DFT results

Formula, Symmetry, System, Theory, Remark, Result
rhombohedral LaAlO3, R-3c, +1.6% uniaxial strain along [0001], MS1, -, total energy per atom referenced to zero strain 2.982 meV per atom; uniaxial stress σ (positive in tension) 5.716 GPa
thortveitite (scandium disilicate), C2/m, +1.2% (001) biaxial strain, r²SCAN, -, total energy per atom referenced to zero strain 2.538 meV per atom; mean biaxial stress (tension positive) 2.921 GPa
Mg3HgSe4, P-43m, "ε_biax = +2.4% in the (111) plane, all other strains zero", PBEsol, -, total energy per atom referenced to zero strain 10.10 meV per atom; mean biaxial stress (tension positive) 2.430 GPa
w-aluminum nitride, -, +4.5% shear deformation between [1-100] and [11-20], r²SCAN, -, total energy per atom referenced to zero strain 8.931 meV per atom; τ 6.121 GPa
B3P2Sb, P3m1, -0.75% (0001) biaxial strain, PBEsol, -, total energy per atom referenced to zero strain 1.774 meV per atom; mean biaxial stress (tension positive) -2.782 GPa
BN, Fmm2, +3% shear strain between [100] and [010], vdW-DF3-opt2, -, total energy per atom referenced to zero strain 0.300 meV per atom; τ 0.358 GPa
Mg2Ge2PBi3, C2, +4.5% shear deformation between [001] and [010], r²SCAN+rVV10, -, total energy per atom referenced to zero strain 3.376 meV per atom; τ 0.828 GPa
Fe2GaV, Fm-3m, -2.25% biaxial strain in the (001) plane, r²SCAN, doubtful, total energy per atom referenced to zero strain 17.22 meV per atom
ScGaAl2N4, Cmmm, +1% (100) biaxial strain, PET-OMat-S (machine-learned potential), -, total energy per atom referenced to zero strain 2.985 meV per atom; mean biaxial stress (tension positive) 4.990 GPa
NbAs2, C2/m, +3% biaxial strain in the (100) plane, HISS+SOC, -, total energy per atom referenced to zero strain 28.43 meV per atom; mean biaxial stress (tension positive) 8.039 GPa
cubic boron arsenide, F-43m, "uniaxial [001] strain of +3%, laterally clamped", r²SCAN, -, total energy per atom referenced to zero strain 10.85 meV per atom; uniaxial stress σ (positive in tension) 8.364 GPa
Rb3CdH5, I4/mcm, +0.8% biaxial strain in the (001) plane, PET-MAD-S 1.6 (machine-learned potential), -, total energy per atom referenced to zero strain 0.214 meV per atom; mean biaxial stress (tension positive) 0.203 GPa
rhombohedral potassium niobate, R3m, "ε_biax = +1% in the (10-10) plane, all other strains zero", PET-OMat-S (machine-learned potential), -, total energy per atom referenced to zero strain 1.764 meV per atom; mean biaxial stress (tension positive) 2.040 GPa
K3ZnF6, P-1, -1.5% biaxial strain in the (001) plane, HSE03, -, total energy per atom referenced to zero strain 0.959 meV per atom; mean biaxial stress (tension positive) -0.630 GPa
antiperovskite Mg3NSb, -, +1.6% (001) biaxial strain, r²SCAN, -, total energy per atom referenced to zero strain 4.464 meV per atom; mean biaxial stress (tension positive) 2.669 GPa
Ba2Y2O5, C2/m, -4.5% [100] uniaxial strain, PBEsol, -, total energy per atom referenced to zero strain 13.33 meV per atom; uniaxial stress σ (positive in tension) -5.560 GPa
Sb2Se2Te, R3m, -3% [0001] uniaxial strain, LDA, -, total energy per atom referenced to zero strain 3.445 meV per atom; uniaxial stress σ (positive in tension) -1.382 GPa
GaAl3SbAs3, R3m, -1.2% [1-100] uniaxial strain, r²SCAN, -, total energy per atom referenced to zero strain 1.219 meV per atom; uniaxial stress σ (positive in tension) -1.334 GPa
TiGeSi2O8, Immm, +0.8% biaxial strain in the (001) plane, rigid-ion Morse (force field), -, total energy per atom referenced to zero strain 2.411 meV per atom; mean biaxial stress (tension positive) 5.220 GPa
GaN, R3m, -0.8% biaxial strain in the (0001) plane, GFN1-xTB (tight binding), -, total energy per atom referenced to zero strain 1.130 meV per atom; mean biaxial stress (tension positive) -1.766 GPa
Hf3Ge3N8, R-3m, +1.5% (11-20) biaxial strain, OFR2, -, total energy per atom referenced to zero strain 6.044 meV per atom; mean biaxial stress (tension positive) 5.789 GPa
Al2PAs, P-4m2, "ε_biax = -3% in the (110) plane, all other strains zero", GFN1-xTB (tight binding), -, total energy per atom referenced to zero strain 19.92 meV per atom; mean biaxial stress (tension positive) -5.332 GPa
ScInS2, P6_3/mmc, -4.5% (0001) biaxial strain, r²SCAN, -, total energy per atom referenced to zero strain 34.92 meV per atom; mean biaxial stress (tension positive) -5.939 GPa
Sn2Ge5Si, P3m1, "uniaxial [0001] strain of +3%, laterally clamped", HISS, -, total energy per atom referenced to zero strain 10.96 meV per atom; uniaxial stress σ (positive in tension) 4.522 GPa
orthorhombic Sb2Se3, Pnma, -2% biaxial strain in the (010) plane, HSE06+D3, doubtful, total energy per atom referenced to zero strain 2.994 meV per atom
YLuV2Se8, I-4, +0.75% (001) biaxial strain, PET-MAD-S 1.6 (machine-learned potential), -, total energy per atom referenced to zero strain 0.834 meV per atom; mean biaxial stress (tension positive) 0.722 GPa
BaSi2 (barium disilicide), P4_332, +2.4% (001) biaxial strain, PET-OMat-S (machine-learned potential), -, total energy per atom referenced to zero strain 6.599 meV per atom; mean biaxial stress (tension positive) 1.667 GPa
B2AsSb, P-4m2, +3% shear deformation between [100] and [001], WC, -, total energy per atom referenced to zero strain 5.219 meV per atom; τ 3.440 GPa
SrHfO3 (strontium hafnate), Cmcm, +1.5% (001) biaxial strain, PBEsol, -, total energy per atom referenced to zero strain 5.367 meV per atom; mean biaxial stress (tension positive) 4.226 GPa
TaPd, P4/nmm, +1.5% (001) biaxial strain, EAM (force field), -, total energy per atom referenced to zero strain 2.267 meV per atom; mean biaxial stress (tension positive) 1.448 GPa
CrB-type YGe, -, -3.6% [100] uniaxial strain, r²SCAN, doubtful, total energy per atom referenced to zero strain 11.42 meV per atom
Ga2AlP2As, Cm, +0.8% [100] uniaxial strain, r²SCAN, -, total energy per atom referenced to zero strain 0.572 meV per atom; uniaxial stress σ (positive in tension) 1.084 GPa